Simulation summary

At the PBEsol level, K6Ca4Mn10Sn3Sb7 (P4mm) shows a maximum on-site magnetic moment of 3.69 μ_B, a magnetic polarization J of 0.00 T, a magnitude of the spin polarization at the Fermi level of 0.00 % and an energy of the lowest non-ferromagnetic order relative to the ferromagnetic state of -280 meV per magnetic atom.